First-principles data

orthorhombic In3AlN3As in Pmm2, No. 25 by vdW-DF3-opt1 => heat of formation -0.2 eV/atom
hexagonal SnMoS2Se2 in P-6m2, No. 187 by r2SCAN+rVV10 => heat of formation -0.5 eV/atom
Hf2V2N3 in Imm2 by GGA-PBEsol => heat of formation -1.3 eV/atom
Cs5H3F2 in C2/m by r²SCAN => heat of formation -1.3 eV/atom
triclinic ordered KSbS0.5Se1.5 in P1, No. 1 by GAM => heat of formation -0.7 eV/atom
hexagonal YSc2Al6 in P6/mmm, No. 191 by DFT-LDA => heat of formation -0.5 eV/atom
rhombohedral ordered CdS0.75Se0.125Te0.125 in R3m, No. 160 by N12 (remark: doubtful: it includes the strain energy of another functional's geometry) => heat of formation -0.5 eV/atom
rhombohedral GaB3N3P in R3m, No. 160 by RPA@r2SCAN => heat of formation -0.5 eV/atom
K2AuBr2Cl2 in Cmmm by HSE => heat of formation -1.2 eV/atom
tetragonal ordered HgS0.5Se0.5 in I-42d, No. 122 by DFT-LDA => heat of formation -0.3 eV/atom
cubic PdTl2Br6 in Fm-3m, No. 225 by HSE => heat of formation -0.7 eV/atom
orthorhombic Sc2SnN in Immm, No. 71 by HSE => heat of formation -0.7 eV/atom
orthorhombic TaNiAl in Imma, No. 74 by r2SCAN+rVV10 => heat of formation -0.5 eV/atom
monoclinic ordered Mg0.5Cd0.25Zn0.25Se0.75S0.25 in Cm, No. 8 by vdW-DF3-opt1 => heat of formation -1.0 eV/atom
tetragonal In6AlSb7 in I-4m2, No. 119 by AM05 (remark: doubtful: it includes the strain energy of another functional's geometry) => heat of formation -0.1 eV/atom
monoclinic LaScAu2O6 in P2/m, No. 10 by GGA-PBEsol => heat of formation -1.7 eV/atom